Computed values

Compound & Symmetry & Functional & Formation energy from the elements [eV/atom] \\
\hline
Ba₃AlP₃ & Cmce, orthorhombic & r2SCAN+rVV10 & -1.25 \\
Na₂PdP & P6₃/mmc, hexagonal & r²SCAN & -0.44 \\